* NiGe (space group P4/nmm), -4.5% biaxial strain in the (110) plane, other dimensions held: PET-MAD-S 1.6 (machine-learned potential) strain-induced change in total energy 73.91 meV/atom, average in-plane normal stress (+ tensile, − compressive) -23.30 GPa
* CdK2MgSb2 (space group P-4m2): DFT-r2SCAN (remark: without LO-TO splitting) highest-frequency Γ mode without LO–TO splitting 237 cm-1
* ordered NbAs0.25P0.75 (space group Pmm2), ε_biax = -4.5% in the (001) plane: DFT-r2SCAN DOS near E_F (about ±0.2 eV) 0.183 states/eV per atom, strain-induced change in total energy 79.06 meV/atom, average in-plane normal stress (+ tensile, − compressive) -17.45 GPa
* CuAlSO (space group P2/m): DSH calculated E_g 2.29 eV
* CaYAgGa (space group F-43m): PET-MAD-S 1.6 (machine-learned potential) compression modulus 52 GPa
* CoH6Lu (space group R-3m): DFT-PBEsol (remark: without LO-TO splitting) highest-frequency Γ mode without LO–TO splitting 2011 cm-1
* CsPtH2 (space group Cmcm): DFT-HSE06 volume per atom 23.1 Å3/atom
* BaSr3Ag4In4 (space group Pm): DFT-PBEsol lowest zone-center optical phonon frequency (negative if imaginary) 40.79 cm-1
* Ga2N4ScY (space group P4/mmm), using the YScIn2N4 cell parameters: DFT-PBEsol DOS near E_F (about ±0.2 eV) 0.131 states/eV per atom
* BaO6W2 (space group C2/m): DFT-HSE06 calculated E_g 2.50 eV
* ClKO2 (space group C2/c): GAM (remark: doubtful: it includes the strain energy of another functional's geometry) formation energy -0.61 eV atom⁻¹
* MgN4NiTh2 (space group Pmm2), strained +3% in shear between [001] and [100]: DFT-r2SCAN (remark: without LO-TO splitting) highest-frequency Γ mode without LO–TO splitting 602 cm-1
* ScBrI2 (space group Cm): rVV10 lowest zone-center optical phonon frequency (negative if imaginary) 32.17 cm-1
* Cu2NiSc3 (space group Cmmm), pressurized to 8 GPa: v2-sregTM DOS near E_F (about ±0.2 eV) 0.651 states/eV per atom
* MgY3C (space group Pm-3m), +2% uniaxial strain along [110]: SevenNet-0 (machine-learned potential) strain-induced change in total energy 2.111 meV/atom, uniaxial tensile stress (negative in compression) 1.378 GPa
* BeCd3STe3 (space group Cm): r²SCAN+D3(BJ)-ATM average high-frequency dielectric constant 7.111, direction-averaged n(0) 2.667